Calculated properties

At the PBEsol level, antisite mixing between the sublattices of Ru-Al compound RuAl (Pm-3m, No. 221) (degree of long-range order 0.75 on a scale from 0 (random) to 1 (ordered), ferromagnetic initial guess) shows a g(EF), electronic density of states per atom at the Fermi level of 0.53 states/(eV atom) and an excess energy per atom over the defect-free crystal of 0.127 eV atom⁻¹.